the aqueous cleavage of the Si-C bond of Si(OH)3-CH2SiH3 (a cluster model of SiC or SiCO) by H3PO4 (3 further explicit waters, etchant at 1 mol/L, dissociative path) was studied in LC-ωPBE-D3(BJ)/SMD//B3LYP-D4 (remark: this method missed its lab check; the change with temperature is unreliable), where its log10 of the Eyring rate per bond in s⁻¹ (80 °C, 1 mol/L of etchant) equals -10.8 and its log10 of the Eyring rate per bond in s⁻¹ (160 °C, 1 mol/L of etchant) equals -8.3.

the reaction of the OH⁻ anion with Si(OSiH₃)₂Cl–OSiH₃ (model compound for SiO₂) that cleaves the Si–O linkage in water (microsolvated by 3 extra waters, 1 mol/L etchant, associative route) was studied in r2SCAN-D4/SMD//B3LYP-D4 (remark: this method missed its lab check; the change with temperature is unreliable), where its log10 of the Eyring rate per bond in s⁻¹ (80 °C, 1 mol/L of etchant) equals 2.5.

Within ωB97M-V/C-PCM//B3LYP-D4, the cleavage of the Si–N bond of the silicon nitride cluster model Si(NH₂)F₂-NHSiH₃ by H₃PO₄ in aqueous solution (microsolvated by 3 extra waters, 1 mol/L etchant, associative route) (remark: this method missed its lab check; the change with temperature is unreliable; probably overstates the barrier, as another protonated group would leave first; ωB97M-V's Si-N barriers are far below those from measured etch rates) is found to have a log10 of the Eyring rate per bond in s⁻¹ (80 °C, 1 mol/L of etchant) of 5.8 and a log10 of the Eyring rate per bond in s⁻¹ (160 °C, 1 mol/L of etchant) of 5.2.

rupture of the Si–Ge linkage of SiH₂(GeH₃)-GeH₃ (a molecular model of SiGe) on attack by HF together with HCl in water (explicit solvation by 3 extra waters, 1 molar etchant in preassociated form, direct channel, not via an adduct) was studied in LC-ωPBE-D3(BJ)/SMD//B3LYP-D4 (remark: this method missed its lab check; the change with temperature is unreliable; ωB97M-V's barriers for Ge and SiGe are far above those from measured etch rates), where its log10 of the Eyring rate per bond in s⁻¹ (80 °C, 1 mol/L of preassociated etchant) equals -7.8.

the aqueous cleavage of the Si-F bond of Si(OSiH3)3-F (a cluster model of fluorinated SiO2) by NH3 (microsolvated by 3 extra waters, 1 mol/L etchant, associative route) was studied in ωB97M-V/C-PCM//B3LYP-D4 (remark: this method missed its lab check; the change with temperature is unreliable), where its log10 of the Eyring rate per bond in s⁻¹ (80 °C, 1 mol/L of etchant) equals -3.7.

Within DLPNO-CCSD(T)/CBS//B3LYP-D4 plus ωB97M-V/SMD solvation, the aqueous cleavage of the Si-Si bond of SiH(OSiH3)(SiH3)-SiH3 (a cluster model of silicon's native oxide) by water (3 additional explicit water molecules, pure water, associative mechanism) (remark: this method missed its lab check; the change with temperature is unreliable) is found to have a log10 of the Eyring rate per bond in s⁻¹ (80 °C, in pure water) of -6.6 and a log10 of the Eyring rate per bond in s⁻¹ (160 °C, in pure water) of -4.5.

Within LC-ωPBE-D3(BJ)/SMD//B3LYP-D4, the aqueous cleavage of the Si-N bond of Si(NH2)2F-NHSiH3 (a cluster model of silicon nitride) by acid hydrolysis with H3O⁺ (6 further explicit waters, etchant at 1 mol/L, associative path) (remark: this method missed its lab check; the change with temperature is unreliable; probably overstates the barrier, as another protonated group would leave first; ωB97M-V's Si-N barriers are far below those from measured etch rates) is found to have a log10 of the Eyring rate per bond in s⁻¹ (80 °C, 1 mol/L of etchant) of 8.5 and a log10 of the Eyring rate per bond in s⁻¹ (160 °C, 1 mol/L of etchant) of 8.1.

the aqueous cleavage of the Si-C bond of SiF3-CH2SiH3 (a cluster model of SiC or SiCO) by HF2⁻ (3 further explicit waters, etchant at 1 mol/L, associative path) was studied in r2SCAN-D4/SMD//B3LYP-D4 (remark: this method missed its lab check; the change with temperature is unreliable), where its log10 of the Eyring rate per bond in s⁻¹ (80 °C, 1 mol/L of etchant) equals -1.9.